First-principles data

We ran r2SCAN on nickel monoaluminide (Pm-3m, no. 221) (in shear on (112) along [11-1], other stresses relaxed) and found that its true shear stress (at 1.4% shear strain) is 0.81 GPa, its true shear stress (at 3.5% shear strain) is 2.16 GPa, its true shear stress (at 7% shear strain) is 4.64 GPa and its true shear stress (at 10.5% shear strain) is 7.35 GPa.
When the removal of one surface atom as SiCl2(g) on Si(111), each top Si atom capped by one H, after adsorption of 1.7 HCl nm⁻² (1.15 nm² cell) is calculated with RPBE//r2SCAN+rVV10 (remark: not checked against measurements; a rebuilt layer, which a real surface needn't reach; an upper bound), the removal energy (at the easiest site found, with any ligands taken from the surface) is 1.09 eV.
When the formation of Al(CH3)2* and H* from AlH(CH3)2* on the Al/Co-terminated CoAl(110) slab with CH3 preadsorbed at a surface density of 6.6 nm⁻² (0.91 nm² cell) is calculated with r2SCAN+rVV10//rev-vdW-DF2 (remark: this method puts whole depositions too far uphill; the layer rearranges into a higher form than its reference, and a lower one may exist; an adsorbed state may be short-lived; the slab's lower magnetic state isn't used), the reaction energy (each species adsorbed separately) is 0.12 eV.
When an O atom (bonded to 1 In, 1 Ga and 2 Zn; 2.89 Å from the defect) at an O vacancy with one H 2.3 Å away (charge -1; as H on metal; the missing O was bonded to 1 Ga and 3 Zn; the metals nearest to the vacant site are Ga at 1.5 Å, Zn at 1.7 Å, Zn at 1.7 Å, Zn at 2.6 Å and In at 3.4 Å) in amorphous indium gallium zinc oxide with an atomic ratio of In:Ga:Zn = 1:3:6 is calculated with LAK on r2SCAN geometries (remark: such values missed their lab check; a learned potential made the glass; metals trap two of the electrons, and in HSE06 such forms are almost never as stable as charge +1), the quadrupole coupling C_Q of ¹⁷O is 2.31 MHz.
When a threefold-coordinated Ge atom with one dangling bond and three Ge neighbours, near the interface between SiO2 and Ge(001) (1.1 Å into the Ge from interface 2, total charge 0, reaction: Ge• + HF → Ge-F + H) is calculated with r2SCAN + transition-state theory with a kT/h prefactor (remark: one path at one site in one model; a route with other bond changes is lower; not checked against measurements), the log10 of the zero-point-corrected forward rate per second (at 125 °C) is -11.2, the log10 of the zero-point-corrected forward rate per second (at 400 °C) is -1.1, the log10 of the zero-point-corrected reverse rate per second (at 125 °C) is 8.5 and the log10 of the zero-point-corrected reverse rate per second (at 400 °C) is 10.6.
When H3O⁺-assisted Si–O bond scission by HF in the titanium silicate cluster Si(OH)3-OTi(OH)3 in water (3 further explicit waters, etchant at 1 mol/L, its parts already together, associative path) is calculated with PBE0-D3(BJ)/SMD//B3LYP-D4 (remark: this method missed its lab check; includes the metal's uptake of water; the metal may hold too few waters; forms with a further bridge, which can be much lower, were left out), the Gibbs energy of the reactant complex relative to the separated reactants (25 °C) is -14.2 kJ/mol, the Gibbs energy of the first transition state relative to the separated reactants (Si-F forms and H transfer, 25 °C) is 22.2 kJ/mol, the Gibbs energy of the intermediate relative to the separated reactants (adduct, 25 °C) is -13.9 kJ/mol, the Gibbs energy of the second transition state relative to the separated reactants (Si-O breaks, 25 °C) is 14.2 kJ/mol and the Gibbs energy of the product complex relative to the separated reactants (25 °C) is -7.8 kJ/mol.
When P substituting for Si at the coincidence interface of tetragonal MoSi2(110) with two sheets of graphene (most stable site, one solute atom per 0.71 nm², matched at 4:13 surface cells, rotated by 13.9°, graphene strained by 2.1% and 1.8%) is calculated with r2SCAN+rVV10 (remark: an idealized interface, with no sites tried inside the graphene), the shortest P-Mo distance from the solute is 2.53 Å, the shortest P-Si distance from the solute is 2.56 Å, the Bader charge of the P solute is -0.71 e and the Voronoi volume of the P solute is 16.2 Å³.
We ran B3LYP-D4/C-PCM on the aqueous cleavage of the Si-B bond of SiH2(OH)-BH3⁻ (a cluster model of boron-doped silicon) by water (helped by H3PO4) (3 further explicit waters, etchant at 1 mol/L, direct path with no adduct) (remark: this method missed its lab check) and found that its Gibbs energy rise at 25 °C (between the two points that set ωB97M-V's barrier) is 59.0 kJ/mol.
When the band of the bend of OH bonded to Si (mixed with the bend of OH bonded to Ge; the highest in wavenumber of 3 such; one mode per cell) at the reacting site before the step Ge-O-H* + Hf(NMe2)4 → Ge-O-Hf(NMe2)3* + HNMe2 (earlier: GeCl4 binds at O-H and loses Cl as HCl, then H2O replaces the grafted group's Cl with OH, releasing HCl (three times)) on α-cristobalite SiO2(101) slab bearing 4.9 single silanols (≡Si-OH) per square nanometer of surface (1.6 nm² cell) is calculated with PBEsol (remark: not checked against measurements; rough, from few k-points), the infrared intensity (per cell, summed over both in-plane directions) is 1.6 km/mol.
We ran r2SCAN+rVV10 on the reaction N-SiH2(NHtBu)* + N → N-SiH(NHtBu)* + NH (hydrogen abstraction by a radical; following N-H* + SiH2(NHtBu)2 → N-SiH2(NHtBu)* + tBuNH2; the grafted Si is bonded to one NH of the surface) on β-Si3N4(0001) with 6.0 NH2 and 6.0 NH per nm² (1.50 nm² cell) and found that its zero-point correction to the activation barrier (from the adsorbed state) is -0.12 eV, its zero-point correction to the transition-state energy (relative to the separated reactants) is -0.11 eV and its zero-point correction to the reaction energy (from the separated reactants to the separated products) is -0.06 eV.
We ran r2SCAN on HSE06 geometries on a Si-on-Hf substitution adjacent to a Ta-on-Hf substitution (SiHf–TaHf) in ferroelectric orthorhombic hafnium oxide (charge -2, spin 1/2, about C1 symmetry, nucleus: Hf with 7 O at 2.03 to 2.25 Å, 3.48 Å from the atom with the most spin) (remark: the electron may be partly the host's own) and found that its net spin on the atom (in its Voronoi cell) is 0.003 electrons.
When the band of the Si-H stretch of SiH bonded to three Mo (one mode per cell) at the reacting site after the step SiH4 → SiH3* + H* on bare Mo(110) (1.1 nm² cell) is calculated with PBEsol (remark: not checked against measurements; the product may have lower forms), the infrared intensity (per cell, field normal to the surface) is 29 km/mol.
We ran PBEsol (partly with r2SCAN force constants) + T-matrix on a Ni-on-Mg substitution (NiMg) in rock-salt magnesium oxide (charge +2) (remark: not checked against measurements; the defect's scattering is probably a little low; a charged defect's resonance can depend on the cell's size) and found that its lowest resonant phonon-scattering frequency (sharp or broad, from the scattering phase shifts) is 12 THz.
When a La-on-Zr substitution adjacent to a N-on-O substitution (LaZr–NO) in zirconium silicate (I41/amd, no. 141) (charge +1, spin 1/2, about C1 symmetry, nucleus: La with 7 O at 2.29 to 2.47 Å and 1 N at 2.64 Å, part of the defect, 2.64 Å from the atom with the most spin) is calculated with r2SCAN on HSE06 geometries (remark: a lower, rearranged state exists; the isotropic part lacks core polarization), the isotropic ¹³⁹La hyperfine coupling a is 46.3 MHz and the axial ¹³⁹La hyperfine coupling b (A∥ = a + 2b) is 26.3 MHz.
When the aqueous cleavage of the Si-N bond of SiF3-N(SiH3)2 (a cluster model of silicon nitride) by acid hydrolysis with H3O⁺ (4 further explicit waters, etchant at 1 mol/L, associative path) is calculated with PBE0-D3(BJ)/SMD//B3LYP-D4 (remark: this method missed its lab check; the change with temperature is unreliable; probably too high, as the hydronium must stay beside the bond; ωB97M-V's Si-N barriers are far below those from measured etch rates), the log10 of the Eyring rate per bond in s⁻¹ (80 °C, 1 mol/L of etchant) is 3.9 and the log10 of the Eyring rate per bond in s⁻¹ (160 °C, 1 mol/L of etchant) is 3.7.
We ran optB86b-vdW on r2SCAN geometries on La diffusion via vacancies in Ni2Al3 (P-3m1, no. 164) (on Ni's site, paired with a vacancy of Ni, rich limits set by the pure elements or spontaneous vacancies, ignoring other compounds) (remark: the same calculation in r2SCAN missed its lab check; an upper bound; diffusion in real samples may be far faster) and found that its activation energy of diffusion with equilibrium vacancies (Ni-rich) is 3.83 eV and its activation energy of diffusion with equilibrium vacancies (Al-rich) is 2.29 eV.
When the product complex of the gas-phase ligand exchange HfH2F2 + SiH4 → HfH3F + SiH3F (singlet) is calculated with r2SCAN-D4//ωB97X-D3(BJ) (remark: not checked against measurements), the enthalpy at 298 K relative to the separated reactants is 78.7 kJ/mol.
We ran r2SCAN on HSE06 geometries on a Li-on-Zn substitution adjacent to a Li-on-Zn substitution (LiZn–LiZn) in wurtzite zinc oxide (charge -1, spin 1/2, about C1 symmetry, nucleus: Zn with 4 O at 1.93 to 1.99 Å, 3.55 Å from the atom with the most spin) (remark: the isotropic part lacks core polarization) and found that its isotropic ⁶⁷Zn hyperfine coupling a is -3.93 MHz and its axial ⁶⁷Zn hyperfine coupling b (A∥ = a + 2b) is -0.45 MHz.
When the etch step (*Ge)GeF3 + H2O(g) → *GeH + GeF3(OH)(g) (H2O breaking the last Ge-Ge back bond; once the site has reacted with 2 HF) on H-terminated Ge(111) (one H per surface Ge atom) (1.25 nm² cell) is calculated with transition-state theory on HSE06-D3(BJ)//r2SCAN+rVV10 (remark: r2SCAN+rVV10 missed its lab check on barriers; its electronic state is in doubt), the log10 of the rate of crossing the barrier in s⁻¹ (from the gas at 1 Torr, per free site, 25 °C) is -28.1, the log10 of the rate of crossing the barrier in s⁻¹ (from the gas at 1 Torr, per free site, 250 °C) is -14.5, the log10 of the rate of crossing the barrier in s⁻¹ (from the gas at 1 Torr, per free site, 600 °C) is -7.1, the log10 of the rate constant of crossing the barrier in s⁻¹ (from the adsorbed state, 25 °C) is -23.3, the log10 of the rate constant of crossing the barrier in s⁻¹ (from the adsorbed state, 250 °C) is -8.1 and the log10 of the rate constant of crossing the barrier in s⁻¹ (from the adsorbed state, 600 °C) is 0.0.
We ran harmonic transition-state theory on RPBE//rev-vdW-DF2 on the loss of one H atom from adsorbed Hf(NH)Cl2 to the Hf/N-terminated HfN(100) surface, leaving HfNCl2* and H* (remark: the barrier may be too low, as DFT didn't follow the whole path) and found that its log10 of the forward rate constant in s⁻¹ (200 °C) is 2.9, its log10 of the forward rate constant in s⁻¹ (300 °C) is 4.6, its log10 of the forward rate constant in s⁻¹ (400 °C) is 5.8 and its log10 of the backward rate constant in s⁻¹ (300 °C, per site at unit coverages) is 3.1.
We ran HSE06 on r2SCAN geometries on an O atom (bonded to 3 Ga; 3.92 Å from the defect) at interstitial H (charge +1; as a hydroxyl; nearest metals Ga at 2.3 Å, Ga at 2.4 Å, Ga at 2.7 Å, Ga at 2.9 Å and Ga at 3.0 Å) in a-Ga-Zn-O (cation ratio Ga:Zn = 5:1) (remark: such values missed their lab check; a learned potential made the glass) and found that its quadrupole coupling C_Q of ¹⁷O is 4.79 MHz.
When an Os-on-Al substitution (OsAl) in alpha-alumina (in its lowest form at each charge) is calculated with HSE06 (remark: not checked against measurements), the change in formation energy at a hydrostatic volume change of -1.5% (charge -1, Fermi level at the valence band top) is 218 meV, the change in formation energy at a hydrostatic volume change of +1.5% (charge -1, Fermi level at the valence band top) is -210 meV, the change in formation energy at -2% biaxial strain in the (001) plane (charge -1, Fermi level at the valence band top) is 342 meV, the change in formation energy at +2% biaxial strain in the (001) plane (charge -1, Fermi level at the valence band top) is -634 meV, the change in formation energy at -1% strain under uniaxial stress along [100] in the most favourable orientation (charge -1, Fermi level at the valence band top) is 63 meV and the change in formation energy at +1% strain under uniaxial stress along [100] in the most favourable orientation (charge -1, Fermi level at the valence band top) is -110 meV.
When reacted SiMe3Cl (split into C3H9Si (on O and Y) and Cl (on Y)) on (111)-oriented bixbyite Y2O3 with a bare surface (coverage 0.52 per nm²) is calculated with r2SCAN on r2SCAN+rVV10 geometries (remark: other products may be lower), the shift of the vacuum level by the adsorbate (relative to the adsorbate-free surface) is -0.05 eV.
We ran r2SCAN+rVV10 on cation-deficient wurtzite ZnO with 4.17% of cation sites vacant to compensate La on 8.33% of cation sites (stress-free, one quasi-random Zn42La4O48 cell, uniform polarization reversal through the layered hexagonal structure) (remark: this method missed its lab check; real films switch at far lower fields) and found that its intrinsic coercive field from the path's steepest slope (forward) is 15.3 MV/cm and its intrinsic coercive field from the path's steepest slope (backward) is 12.5 MV/cm.